Crystal	Symmetry	System	Theory	Atomic volume [Å^3/atom]
BaAs	#187	-	PBEsol	35.0
Sn2HfS6	#148	at p = 1 GPa	HSE06+D3(BJ)	21.3